DFT results

1. TiN(111) with a complete O monolayer at the would-be N positions and 1/3 ML of H bound to O, surface Ti atom (bonded to 3 O, and to O and C of the adsorbate; 0.7 Å above the adsorbate-free surface's top heavy atom) beside intact adsorbed benzaldehyde, coverage 1.08 per nm²: r2SCAN ΔSCF on r2SCAN+rVV10 geometries (remark: its lab check passed, but had no case like this; an idealized termination; its calibration, in a metal, may not carry over; a bond of the surface opens) Ti 2p3/2 core-electron binding energy (CEBE) from EF on a scale anchored to one measured line 455.42 eV